At the SevenNet-0 (machine-learned potential) level, tetragonal Zr4Au3In in P4/mmm shows an incompressibility of 116 GPa.

At the DFT-r2SCAN level, rock-salt cadmium sulphide in Fm-3m (under biaxial strain of +2% in the (111) plane) shows an E_strain of 6.220 meV per atom and an average of the two in-plane principal stresses (tension taken as positive) of 2.626 GPa.

According to r²SCAN+SOC, tetragonal HfZrRuZn in I4/mmm (constrained to the HfNbRuZn lattice) has a density of states within about 0.2 eV of the Fermi energy of 0.287 states/eV per atom.

According to DFT-HSE06, trigonal NaPdO6Br in P312 has a calculated band gap Eg of 3.2 eV.

According to DFT-r2SCAN, monoclinic CdY4Se7 in Cm has an incompressibility of 67 GPa.

At the DFT-PBEsol level, orthorhombic V2Co3Ni in Cmmm (remark: without LO-TO splitting) shows a highest optical phonon frequency at Γ of 311 cm^-1.

According to HISS, monoclinic Mn4S3Se in Cm (constrained to the Cd4S3Se lattice) has a calculated band gap Eg of 2.3 eV.

At the SG4 level, Sr2SeTe in R3m shows a heat of formation of -1.8 eV atom⁻¹.